First-principles data

Within r²SCAN, BaCu2GeS3Se in P1 (+2% biaxial strain in the (100) plane, other dimensions held) is found to have a mean in-plane normal stress in the tension-positive convention of 2.038 GPa.
RbKCaSnO4 in P2/m, #10 (+3% biaxial strain parallel to (001)) was studied in PBEsol, where its mean in-plane normal stress in the tension-positive convention equals 5.277 GPa.
Within r2SCAN+D3(BJ), orthorhombic antimony(III) selenide in Pnma, #62 (-3% biaxial strain in (010), no Poisson relaxation) is found to have a mean in-plane normal stress in the tension-positive convention of -2.045 GPa.
Within BEEF-vdW, InGa5Bi6 in P3m1, #156 (-3% biaxial strain parallel to (0001)) is found to have a mean in-plane normal stress in the tension-positive convention of -2.251 GPa.
CaGe2O5 in P-1, #2 (+2% biaxial strain in (100), no Poisson relaxation) was studied in r²SCAN, where its mean in-plane normal stress in the tension-positive convention equals 6.707 GPa.
Within GAM, Rb4SSe in P4/mmm (-1% biaxial strain in the (001) plane) is found to have a mean in-plane normal stress in the tension-positive convention of -0.302 GPa.
AcAgOSe in P4/nmm, #129 (+1% biaxial strain parallel to (110)) was studied in MACE-MPA-0+D3(BJ) (machine-learned potential), where its mean in-plane normal stress in the tension-positive convention equals 1.411 GPa.
Within rev-vdW-DF2, In2SnBi2 in C2/m, #12 (+1% biaxial strain parallel to (100)) is found to have a mean in-plane normal stress in the tension-positive convention of 0.460 GPa.
Within MACE-MPA-0 (machine-learned potential), Ag3As11 in Cm, #8 (-1% biaxial strain parallel to (001)) (remark: doubtful: a label or description may not fit the structure that was computed) is found to have a mean in-plane normal stress in the tension-positive convention of -0.539 GPa.
CsH2N in Cm, #8 (-1% biaxial strain parallel to (100)) was studied in PET-MAD-S 1.6 (machine-learned potential) (remark: doubtful: it relaxed to a cell whose proportions differ from the given one's by over 8%), where its mean in-plane normal stress in the tension-positive convention equals -0.210 GPa.
Ti3AuN in Pm-3m, #221 (+1% biaxial strain parallel to (001)) was studied in HISS, where its mean in-plane normal stress in the tension-positive convention equals -0.122 GPa.
TiSnPtS6 in R3, #146 (+2.4% biaxial strain in (0001), no Poisson relaxation) was studied in LDA, where its mean in-plane normal stress in the tension-positive convention equals 3.280 GPa.